Calculated properties

scalar-relativistic r2SCAN gives an isolated pair of neutral Ca and I atoms (lowest electronic state found) a highest occupied molecular orbital energy at a separation of 0.6 Å of -3.28 eV, a highest occupied molecular orbital energy at a separation of 0.7 Å of -3.55 eV, a highest occupied molecular orbital energy at a separation of 0.8 Å of -4.77 eV, a highest occupied molecular orbital energy at a separation of 0.9 Å of -3.94 eV, a highest occupied molecular orbital energy at a separation of 1 Å of -2.74 eV and a highest occupied molecular orbital energy at a separation of 1.1 Å of -3.30 eV.